Ga2Zn2Ir3 [No. 166]
functional: r2SCAN meta-GGA
ε′(633 nm): -8.7
Im(ε) at 633 nm: 19

Zn5PtY2 [No. 63]
functional: r2SCAN meta-GGA
ε′(633 nm): -16
Im(ε) at 633 nm: 14

Mo2ScB2 [No. 127]
functional: r2SCAN meta-GGA
ε′(633 nm): 8.9
Im(ε) at 633 nm: 31

Sn2Cu2Ba [No. 139]
functional: r2SCAN meta-GGA
ε′(633 nm): 2.1
Im(ε) at 633 nm: 16